Computed values

Calculations on SrAg2GaSi (space group I4mm) with r²SCAN yield a resistivity times mean free path, ρλ (along c) of 10.67 10⁻¹⁶ Ω m². With GGA-PBEsol, we obtain for BaCaSb (space group P4/nmm) an energy of formation of -0.88 eV/atom.